DFT results

Crystal & Space group & Case & Method & Remark & Result & experiment \\
\hline
gas-phase dissociation Ru(allyl)I(CO)2 → Ru(allyl)I(CO) + CO & - & - & PBE0-D3(BJ)//ωB97X-D3(BJ) & not checked against measurements & ΔE_diss(0 K) 1.42 eV & - \\
unsupported 8-cation-layer (001) slab cleaved from ferroelectric o-Hf0.5Zr0.5O2 (Pca21) & - & polar axis: c, ordering: alternate Hf/Zr planes, supercell: 1×2, O²⁻ transferred from negative to positive face: 1 per 53 Å² & r²SCAN+rVV10 & not checked against measurements; the k-mesh can miss a band edge & electron affinity from the bulk CBM at the positive polar surface 2.91 eV; depth of the bulk conduction band minimum below the vacuum level of the negative polar face 3.32 eV & - \\
dissociation of RuO2H2⁻ into Ru(O)H2⁻ and O in the gas phase & - & - & ωB97M-V//ωB97X-D3(BJ) & not checked against measurements; unsure, as CCSD(T) disagrees & D(0 K) 5.49 eV & - \\
amorphous In-Zn mixed oxide with a molar In-to-Zn ratio of 2:1 & - & In atom (bonded to 5 O; to 6 O without the defect; 3.59 Å from the defect) at interstitial H (charge +1; as a hydroxyl; nearest metals In at 2.6 Å, In at 2.6 Å, Zn at 2.7 Å, Zn at 2.8 Å and Zn at 3.0 Å) & DFT (r2SCAN) & such values missed their lab check, which had only other elements; a learned potential made the glass; includes a lasting rearrangement of the glass & ¹¹⁵In quadrupole coupling C_Q (eQV_zz/h) -234 MHz; quadrupole asymmetry parameter η 0.43 & - \\
hafnium oxide (HfO2) & Pca2_1, no. 29 & Ta-on-Hf substitution, overall spin moment 0 μB when the defect charge is +1, 1 μB when it is 0 & DFT (r2SCAN) & such values missed their lab check & emission linewidth at 0 K for hole capture by the 0 charge state 0.52 eV & - \\
fluorinated α-Al2O3 (0001) surface with an F coverage of 10.2 nm⁻² & - & reaction Al* + 3 F* + 3 C2H6(g) → Al vacancy + Al(C2H5)3(g) + 3 HF(g) at a top Al atom (originally bonded to 3 F and 3 O), rebuilt surface structure, A_cell = 1.37 nm² & RPBE//r²SCAN+rVV10 & r2SCAN+rVV10 missed its lab check on which materials etch; the starting site has a lower form; the surface has many rebuilt forms, and lower ones may exist & energy change of the overall reaction per etched atom 8.84 eV & - \\
substitutional P at the Ni site 4.0 Å below the Ni/Si-terminated NiSi(111) surface & - & b < a < c setting & RPBE on rescaled rev-vdW-DF2 geometries & the same calculation in rev-vdW-DF2 missed its lab check on pure metals & formation energy of substitutional P on the Ni site relative to PH3(g) − 3/2 H2(g) and ferromagnetic Ni(s) 2.65 eV & - \\
H-covered Si(110) surface & - & band of the Si-H stretch of SiH bonded to Ge and two Si (2 modes per cell) at the reacting site before the step H* + H* → H2(g) (at two bonded surface atoms (Si-H and Ge-H)), 1.3 nm² supercell & DFT (PBEsol) & - & ω_harm (intensity-weighted mean) 2088 1/cm & - \\
c-boron phosphide & - & - & PBEsol (partly with r²SCAN force constants) + Boltzmann transport (3- and 4-phonon and isotope scattering) & only informally compared with measurements & κL at 200 K 974 W/(m K); κL at room temperature 496 W/(m K); κL at 400 K 328 W/(m K); κL at 600 K 195 W/(m K) & thermal conductivity 4.6 W/(cm K) (zincblende) \\
otherwise clean Si(001)-2×1 in which the first atom's dimer partner is one Sn atom & - & reaction H* + H* → H2(g) (recombinative desorption) at neighbouring atoms of two dimers in one row (Si-H and Si-H), surface cell area 2.36 nm² & transition-state theory on RPBE//r²SCAN+rVV10 & r2SCAN+rVV10 missed its lab check on barriers & log₁₀ of the first-order rate constant for barrier crossing at 400 °C, in s⁻¹ -0.3; log₁₀ of the first-order rate constant for barrier crossing at 600 °C, in s⁻¹ 2.8; log₁₀ of the first-order rate constant for barrier crossing at 800 °C, in s⁻¹ 4.8; log₁₀ of the first-order rate constant for barrier crossing at 1000 °C, in s⁻¹ 6.2 & - \\
beta-Si3N4 & P63/m & C on N's site, 2c (on the threefold axis) N site, neutral, 1 unpaired electron, 1e20 defects/cm³, averaged over directions & HSE06 (partly with r²SCAN force constants) + T-matrix and Boltzmann transport & the same calculation in r2SCAN missed its lab check; leaves out scattering by the defect's spin or reorientation; this method makes the pure crystal's conductivity far too high & 300 K thermal resistivity rise due to defects 0.73 m K/kW & - \\
gas-phase dissociation Ru(chd)(CO)2⁻ → Ru(chd)(CO)⁻ + CO & - & chd: 1,3-cyclohexadiene & ωB97M-V//ωB97X-D3(BJ) & not checked against measurements & D(0 K) 2.16 eV & - \\
gaseous Ge(O)H & - & name: hydridooxogermanium & ωB97M-V//ωB97X-D3(BJ) & not checked against measurements & AIE (cation rearranges) 5.41 eV; vertical electron affinity 2.01 eV; AEA 2.19 eV; negative-ion vertical detachment energy 2.25 eV & - \\
amorphous mixed oxide of indium, gallium and zinc in the atomic proportions 4:1:1 & - & O atom (bonded to 3 In and 1 Zn; 3.89 Å from the defect) at interstitial H (charge -1; as H on metal; nearest metals In at 1.8 Å, In at 2.0 Å, In at 2.9 Å, In at 3.0 Å and Ga at 3.0 Å) & LAK on r²SCAN geometries & such values missed their lab check; a learned potential made the glass; usually not the lowest form at this charge & ¹⁷O quadrupole coupling C_Q (eQV_zz/h) 1.70 MHz & - \\
monoclinic ZrO2 & P21/c & interstitial F next to interstitial H, charge +1, spin 1/2, about C1 symmetry, nucleus: Zr with 7 O at 2.07 to 2.24 Å, 2.19 Å from the atom with the most spin & PBEsol on HSE06 geometries & the isotropic part is numerically unsure by about 3 MHz; the isotropic part lacks core polarization & isotropic component of the ⁹¹Zr hyperfine tensor 9.23 MHz & - \\
GeAsSe & Pnna, no. 52 & Co interstitial & r²SCAN+rVV10 & a lower state may be missing & no. of unpaired electrons for defect charge +2 3; no. of unpaired electrons for defect charge +1 2; no. of unpaired electrons for defect charge 0 1; no. of unpaired electrons for defect charge -1 0.0; m_loc(Co), q = +2, PAW-sphere projection 2.39 Bohr magnetons; m_loc(Co), q = +1, PAW-sphere projection 1.84 Bohr magnetons & - \\
the fifth intermediate in the aqueous cleavage of the Si-N bond of Si(NH2)3-NHSi(CH3)3 (a cluster model of SiCN) by H3PO4 & - & 3 further explicit waters, etchant at 1 mol/L, associative path; at this point: adduct & B3LYP-D4/C-PCM & - & distance between the central Si and the leaving N 1.704 Å; Si–O bond distance (new bond) 1.642 Å; angle subtended at the central atom by the added group and the leaving group 127 deg & - \\
a-InGaZnO4 (cooling rate 270 K/ps) & - & O atom (bonded to 2 In, 1 Ga and 1 Zn at 1.82 to 2.25 Å), undefected host, quenched structure no. 8 & DFT (r2SCAN) & such values missed their lab check; a learned potential made the glass & ¹⁷O quadrupole coupling C_Q (eQV_zz/h) -3.59 MHz; quadrupole asymmetry parameter η 0.40 & - \\
NaTl-type CdLi & - & r2SCAN lattice parameters and atomic positions & HSE06 + Boltzmann transport with a constant mean free path & not checked against measurements & orbital MR (B ⊥ I, Bλ = 100 T nm, three-axis average) 0.54 %; orbital MR (B ⊥ I, Bλ = 1000 T nm, three-axis average) 19 %; ordinary (orbital) longitudinal magnetoresistance averaged over three axes at a field–mean-free-path product of 100 T nm 0.33 %; ordinary (orbital) longitudinal magnetoresistance averaged over three axes at a field–mean-free-path product of 1000 T nm 10 % & - \\
reaction RhF6(g) + (CH3)3CNH2(g) → Rh(s) + CH3CCH(g) + HCN(g) + 6 HF(g) & - & - & ωB97M(2) with measured sublimation enthalpies & the same calculation in ωB97M-V missed its lab check & enthalpy change of the reaction at 298 K -5.03 eV & - \\
aqueous oxidation of the Si-H bond of Si-H at a corner of a ten-atom cage cut from silicon and capped with H, as on a (111) face (a cluster model of silicon) by peracetic acid & - & 3 additional explicit water molecules, 1 M etchant, single-step oxidation & ωB97M-V/SMD//B3LYP-D4 & this method missed its lab check; B3LYP-D4 and ωB97M-V disagree, so the saddle may be misplaced; probably too high, as this functional overestimates saddles with a long O-O bond & gas-phase ΔEel part of the activation Gibbs energy at 25 °C 108.5 kJ/mol; implicit solvation contribution to the free energy barrier at 25 °C -14.6 kJ/mol; ΔZPE‡ at 25 °C -6.2 kJ/mol; thermal enthalpy component of the free energy barrier at 25 °C 3.7 kJ/mol; contribution of the entropy of activation to ΔG‡ at 25 °C (−TΔS‡) 47.2 kJ/mol & - \\
organosilicate glass (SiCOH) with one methyl group to each Si (modelled as Si22C22O33H66) & - & one H2O molecule, at one cell's bottleneck, centred 1.65 Å from the nearest atom of the undisturbed glass, closest contact H to H 2.07 Å, at the transition state & r²SCAN+rVV10 & the glass is a bond-switching model; a lower path may be missing & 7th highest harmonic frequency of the guest (host atoms fixed) 150 1/cm; 8th highest harmonic frequency of the guest (host atoms fixed) 120 1/cm & - \\
CHNH* dissociation into CH* and NH* on the Al/Sc-terminated Al3Sc(111) surface & - & - & harmonic transition-state theory on r²SCAN+rVV10//rev-vdW-DF2 & the same calculation in rev-vdW-DF2 missed its lab check on barriers & log10 of the rate constant of the forward reaction in s⁻¹ at 200 °C 6.1; log10 of the rate constant of the forward reaction in s⁻¹ at 300 °C 7.3; log10 of the rate constant of the forward reaction in s⁻¹ at 400 °C 8.2; log10 of the reverse rate constant in s⁻¹ at 300 °C, per site at unit coverages -2.0 & - \\
RhCl(CO)2 + Si2Cl6 → Rh(SiCl3)(CO)2 + SiCl4 (silylation, gas phase) & - & - & PBE0-D3(BJ)//ωB97X-D3(BJ) & not checked against measurements & ΔH_rxn at 298 K -71.4 kJ/mol & - \\
Co_6 on α-cristobalite SiO2(101) with 4.9 F/nm² & - & prior to any reaction with the substrate & r²SCAN+rVV10 & this method missed its lab check & energy of the heaped or upright form less the flat-lying form -2.00 eV & - \\
β-Ga2O3 (C2/m) with I on 2.78% of the O sites (1.6×10²¹ cm⁻³) & - & periodic array of neutral dopants, site beside 3 Ga (1 of them tetrahedral), at the undoped r2SCAN lattice, no spin-orbit coupling & LAK on r²SCAN geometries & not checked against measurements; forms that distort the whole host were lower & cell volume times rms matrix element of the dopant potential between conduction states separated by 0.67 Å⁻¹ and lying 1.21 eV from the band edge 78 eV Å³ & - \\
OH adsorbed on bare RuAl(110) & - & coverage 1.00 per nm², intact & vdW-DF2 & - & shortest interfacial O-Al bond, adsorbate O to substrate Al 1.84 Å & - \\
reaction of TaBr5 with HI to form TaBr4I and HBr in the gas phase & - & - & transition-state theory with Eckart tunneling on r²SCAN-D4//ωB97X-D3(BJ) & the same calculation in ωB97M-V missed its lab check on rates & log10 of the high-pressure-limit rate constant (cm³ molecule⁻¹ s⁻¹) at 100 °C -15.8; log10 of the high-pressure-limit rate constant (cm³ molecule⁻¹ s⁻¹) at 200 °C -15.3; log10 of the high-pressure-limit rate constant (cm³ molecule⁻¹ s⁻¹) at 300 °C -14.9; log10 of the high-pressure-limit rate constant (cm³ molecule⁻¹ s⁻¹) at 400 °C -14.6 & - \\
Pb2Pd3Se2 & R-3m, no. 166 & r2SCAN lattice parameters and atomic positions & DFT (PBEsol) & - & ρλ along the a axis at constant λ 39.5 ×10⁻¹⁶ Ω m²; product of bulk resistivity and electron mean free path for current along c, with constant mean free path 29.7 ×10⁻¹⁶ Ω m²; ρ0λ from the directionally averaged conductivity in the constant-mean-free-path approximation 35.6 ×10⁻¹⁶ Ω m² & - \\
gallium nitride (GaN) & - & Ti interstitial, overall spin moment 0 μB when the defect charge is +4, 1 μB when it is +3 & DD-r²SCAN & an unsure charge correction; such barriers missed their lab check, and real ones can be far lower & Marcus-theory energy barrier to electron capture, initial charge +4 1.53 eV; classical hole capture barrier at charge +3 from the configuration coordinate diagram 0.01 eV; Marcus hole-capture barrier, q = +3 0.00 eV & - \\
WF6 on a Ge(100)-(2×1) slab whose dimer atoms each carry one H & - & non-dissociative adsorption, θ = 0.78 nm⁻² & rev-vdW-DF2//r²SCAN+rVV10 & not checked against measurements; the gap nearly closes, so it's sensitive to the cell and method & electronic adsorption energy ΔE_ads, exothermic negative -0.30 eV & - \\
elementary step CH2* + O* → CH* + OH* on Ni(111) & - & - & harmonic transition-state theory on RPBE//rev-vdW-DF2 & - & log10 of the forward rate constant in site⁻¹ s⁻¹ at 200 °C and unit coverages 1.4; log10 of the forward rate constant in site⁻¹ s⁻¹ at 300 °C and unit coverages 3.5; log10 of the forward rate constant in site⁻¹ s⁻¹ at 400 °C and unit coverages 5.0; log10 of the reverse rate constant in s⁻¹ at 300 °C, per site at unit coverages 2.4 & - \\